First-principles data

Neutral P_Rh in skutterudite RhP3 (32-atom simulation cell, Rh-rich chemical potentials) was studied in r2SCAN, where its defect formation energy equals 5.07 eV. Neutral Se_S (site 1 of 7) in Cd8S7Se (space group P3m1, No. 156) (supercell size: 48 atoms, reference: pure elements) was studied in PBEsol, where its defect formation energy equals 0.16 eV.